* La6AgAuO12 (C2/m): WC (remark: doubtful: it includes the strain energy of another functional's geometry) energy of mixing ΔE_mix (reference states: La3AgO6 and La3AuO6, both in space group P2/m) -0.046 meV/atom